BP in F-43m, 90° Shockley partial, Burgers vector 1/6⟨112⟩, line along ⟨110⟩, glide plane (111), core structure: glide set, with the single-period reconstruction, dipole array with cores 16 Å apart
functional: r2SCAN
remark: not checked against measurements
prelogarithmic elastic factor: 0.336 eV/Å
excess volume per unit length (mean of the B and P cores): 0.7 Å³/Å